crystal; space group; system; method; remark; result
hydroxylated α-cristobalite SiO2(101) (4.9 OH/nm², single silanols); -; "etch step (*O)3HfF + HCl(g) → (*O)2HfClF···*OH (HCl adding across the Hf-O back bond; Hf in place of the reacting Si atom), 1.63 nm² cell"; transition-state theory on HSE06-D3(BJ)//r²SCAN+rVV10; "r2SCAN+rVV10 missed its lab check on barriers; a lower adsorbed state, with the proton already passed, may exist"; "log10 of the rate constant of crossing the barrier in s⁻¹ (from the adsorbed state, 25 °C) 8.3; log10 of the rate constant of crossing the barrier in s⁻¹ (from the adsorbed state, 250 °C) 9.9; log10 of the rate constant of crossing the barrier in s⁻¹ (from the adsorbed state, 600 °C) 10.7"
silicon; Fd-3m, no. 227; substitutional S solute on the Si site at a coherent (111) twin boundary, charge 0, relative to its site in the bulk; PBEsol on rescaled r²SCAN geometries (VASP); not checked against measurements; "site energy (1.2 Å from the fault's middle, in hexagonal stacking) 0.019 eV; site energy (2.0 Å from the fault's middle, in cubic stacking) -0.129 eV"
Al2O3 on the In-terminated InAs(001) surface; -; "O atom (bonded to 3 Al at 1.81 to 1.92 Å; 5.3 Å into the amorphous Al2O3 from the interface) in a stack"; PBEsol ΔSCF on HSE06 geometries; "atoms' shifts narrowly missed their lab check; one small model of the interface"; "core-level O 1s binding-energy shift (relative to the mean line inside the amorphous Al2O3) 0.01 eV; initial-state part of the O 1s shift (relative to the mean line inside the amorphous Al2O3) 0.13 eV; final-state (screening) part of the O 1s shift (relative to the mean line inside the amorphous Al2O3) -0.12 eV"
aqueous Si-O scission with NH3 as the etching species (Si(OH)F2-OSiH3 cluster for SiO2); -; 3 further explicit waters, etchant at 1 mol/L, associative path; ωB97M-V/SMD//B3LYP-D4; this method missed its lab check; "electronic energy of the reactant complex relative to the separated reactants -65.6 kJ/mol; electronic energy of the first transition state relative to the separated reactants (Si-N forms) -36.7 kJ/mol; electronic energy of the first intermediate relative to the separated reactants (adduct) -68.2 kJ/mol; electronic energy of the second transition state relative to the separated reactants (Si-O forms) -40.2 kJ/mol; electronic energy of the second intermediate relative to the separated reactants (adduct) -60.9 kJ/mol; electronic energy of the third transition state relative to the separated reactants (3 H transfers) -21.3 kJ/mol"
P42/nmc tetragonal Hf0.5Zr0.5O2, Ba on 3.12% of cation sites, compensating O vacancies on 1.56% of O sites; -; clamped to the polar phase's (111) plane at +3% biaxial strain, in its own lowest orientation, one quasi-random Zr16Hf15BaO63 cell; PBEsol; "not checked against measurements; the tetragonal cell is distorted, and is tetragonal only on average"; mean optical permittivity 5.28
substrate-free ZrO2 film 3 cation layers thick, cut parallel to the (101) plane of the tetragonal P42/nmc crystal; -; indexed on a 3.6 × 3.6 × 5.2 Å cell, with 4 H2O taken up on each face per 45 Å² cell; r²SCAN+rVV10; "the same calculation in HSE06 missed its lab check; sensitive to the arrangement of H; the k-mesh can miss a band edge"; ionisation energy (from the bulk band edge, mean of both faces) 5.92 eV
bulk MgO crystal; Fm-3m; etch reaction MgO(s) + 2 HCl(g) + 2 NH3(g) → MgCl2(NH3)2(g) + H2O(g); rev-vdW-DF2//r²SCAN+rVV10; only r2SCAN+rVV10 has a lab check's verdict; overall reaction energy per atom removed -0.92 eV
SiH + I⁺ dissociation channel of isolated SiHI⁺; -; -; ωB97M-V//ωB97X-D3(BJ); not checked against measurements; dissociation energy at 0 K 4.51 eV
H2NCH2CH2NH2-assisted aqueous reaction Si(NH2)3-N(SiH3)2 + H2O (Si–N cleavage, silicon nitride cluster model); -; 3 further explicit waters, etchant at 1 mol/L, an alternative to the lowest path found, associative path; ωB97M-V/C-PCM//B3LYP-D4; "this method missed its lab check; ωB97M-V's Si-N barriers are far below those from measured etch rates"; Gibbs energy barrier at 25 °C (largest rise from the reactants or any minimum reached first) 91.5 kJ/mol
dissociation of adsorbed N2H4 into adsorbed NH2NH and H on (CH3)3CN-precovered Mo(110) (1.7 (CH3)3CN per nm²); -; in-plane cell area 1.75 nm²; RPBE//rev-vdW-DF2; the clean surface's cell may differ in width; energy of the transition state less that on the clean surface, both relative to the gas 0.09 eV
a-InGaZnO (In:Ga:Zn = 4:1:1); -; "O atom (bonded to 4 In; 2.82 Å from the defect) at an O vacancy holding two H (charge 0; as two H on metals; the missing O was bonded to 3 In and 1 Zn; nearest metals In at 2.1 Å, In at 2.1 Å, In at 2.1 Å, In at 3.3 Å and In at 3.8 Å)"; HSE06 on r²SCAN geometries; "such values missed their lab check; a learned potential made the glass; includes a lasting rearrangement of the glass; the sign means little, as η is near 1"; quadrupole coupling C_Q of ¹⁷O -2.03 MHz
addition channel of the gas-phase MoOCl3 + CH3OH reaction leading to Mo(CH3O)(OH)Cl3; -; -; ωB97M-V//ωB97X-D3(BJ); not checked against measurements; "reaction enthalpy at 298 K -29.2 kJ/mol; Gibbs energy of reaction at 100 °C and 1 bar 34.4 kJ/mol; Gibbs energy of reaction at 200 °C and 1 bar 51.5 kJ/mol; Gibbs energy of reaction at 300 °C and 1 bar 68.4 kJ/mol; Gibbs energy of reaction at 400 °C and 1 bar 85.0 kJ/mol"
H_i defect in amorphous In-Ga oxide, cation ratio In:Ga = 3:1; -; charge -1, with H bonded to In at 1.83 Å, In at 1.97 Å, and 2.40 Å from the nearest O; r2SCAN; "a learned potential made the glass; this method's wavenumbers just missed their lab check"; "highest harmonic wavenumber of H 1509 cm-1; Bader charge of H -0.45 e"
In3AlAs4; P-43m; P on In's site, an ordered alloy, with the pure elements as reservoirs; rev-vdW-DF2 with HSE06 band edges; not checked against measurements; "formation energy with Fermi level in mid gap 1.64 eV; most stable charge with Fermi level in mid gap 2 e"
aqueous-phase reaction of OH⁻ with Si(SiH3)(OH)2-SiH3 (Si cluster model) that breaks the Si-Si bond; -; 3 further explicit waters, etchant at 1 mol/L, associative path; ωB97M-V/SMD//B3LYP-D4; this method missed its lab check; "gas-phase electronic part of the Gibbs energy barrier at 25 °C 38.7 kJ/mol; continuum solvation part of the Gibbs energy barrier at 25 °C 1.0 kJ/mol; zero-point part of the Gibbs energy barrier at 25 °C -1.2 kJ/mol; thermal enthalpy part of the Gibbs energy barrier at 25 °C -3.5 kJ/mol; entropic (-TΔS) part of the Gibbs energy barrier at 25 °C 9.3 kJ/mol"
clean CoSi2(111) surface with Si–Co–Si trilayer termination; -; C atom (bonded to 3 H and O) of intact adsorbed SiMe3(OMe), coverage 0.91 per nm²; RPBE ΔSCF on r²SCAN+rVV10 geometries; not checked against measurements; core-level C 1s binding-energy shift (relative to C bonded to 3 H and O in gaseous SiMe3(OMe), after adding the adsorbate-free surface's work function) -0.65 eV
Hf2Si2O5N2 (amorphous); -; reaction Hf-N + HF → Hf-F + H-N of one molecule with one Hf-N bond, at one 2.21 Å bond picked as typical, with the attacked Hf bonded to 5 O and 1 N, and the leaving N to 1 Si and 3 Hf at angles of 99°, 104° and 120° to the bond; PBE0-D3(BJ) on r²SCAN+rVV10 geometries; "the same calculation in r2SCAN+rVV10 missed its lab check on reaction energies; a learned potential made the glass; other bonds change too; the search is unsure in glasses with a metal; the molecule splits at another bond first; the attacked bond doesn't fully break"; reaction energy (from the free gas and the empty glass, negative if favourable) -0.50 eV
LaAl; Cmcm, no. 63; r2SCAN structure, axes c < b < a; r²SCAN+SOC + Boltzmann transport with a constant mean free path; "the same calculation in r2SCAN missed its lab check; so anisotropic that a polycrystal's value can lie far from the mean"; "ordinary weak-field Hall coefficient at 295 K (negative if electron-like) (field along a) -12.8 ×10⁻¹⁰ m³/C; ordinary weak-field Hall coefficient at 295 K (negative if electron-like) (field along b) 14.8 ×10⁻¹⁰ m³/C; ordinary weak-field Hall coefficient at 295 K (negative if electron-like) (field along c) -15.5 ×10⁻¹⁰ m³/C; ordinary weak-field Hall coefficient at 295 K (negative if electron-like) (averaged over directions) -4.48 ×10⁻¹⁰ m³/C"
clean W(110); -; "reaction [C5H7O2]* + MoF6 → F* + [C5H7O2]MoF5* at a full inhibitor layer of acetylacetone (enol) (bound by Hacac → C5H7O2* + ½ H2; 2.7 per nm²), 1.48 nm² cell"; rev-vdW-DF2//r²SCAN+rVV10; not checked against measurements; reaction energy (from the separated reactants to the adsorbed products) -0.38 eV
gas-phase OH⁺ formation via e⁻ + SiCl3(OH) → SiCl3 + OH⁺ + 2e⁻; -; -; ωB97M-V//ωB97X-D3(BJ); not checked against measurements; thermochemical threshold energy at 0 K 18.53 eV
Al-doped m-HfO2 (P21/c), 12.5 cat% Al, with 3.12% compensating O vacancies; -; clamped to the polar phase's (001) plane at +2% biaxial strain, in its own lowest orientation, one quasi-random Hf28Al4O62 cell; PBEsol; not checked against measurements; "shortest edge of the pseudocubic cell 5.039 Å; middle edge of the pseudocubic cell 5.076 Å; longest edge of the pseudocubic cell 5.348 Å"
layered hexagonal (held flat) GaN with Ge on 18.8% of the cation sites and compensating vacancies on 6.25% of the cation sites; -; stress-free, one quasi-random Ga36Ge9N48 cell; HSE06 on r²SCAN+rVV10 geometries; not checked against measurements; energy relative to the wurtzite phase 399.8 meV per formula unit
a-InGaZnO (In:Ga:Zn = 2:2:1); -; "Ga atom (with a share of the trapped electrons; neighbours O at 1.90, 1.94 and 1.98 Å; nearest metal In at 2.64 Å; 3.4 Å from the defect) at interstitial H (charge -1; as a hydroxyl; nearest metals Zn at 2.3 Å, Ga at 2.4 Å, Ga at 2.4 Å, In at 2.8 Å and In at 2.9 Å)"; r2SCAN; "such values missed their lab check; a learned potential made the glass; it may ionize in a larger cell; metals trap two of the electrons, and in HSE06 such forms are almost never as stable as charge +1"; "quadrupole coupling C_Q of ⁷¹Ga -22.1 MHz; field-gradient asymmetry η 0.35"
Ge-substituted Cu(110) (one host atom replaced in the top layer); -; -; rev-vdW-DF2; -; "height of Ge above the clean surface's top atoms 0.19 Å; displacement of Ge from the lattice site 0.19 Å; distance from Ge to the nearest Cu 2.55 Å; Bader charge of Ge 0.03 e; largest displacement of a host atom 0.04 Å"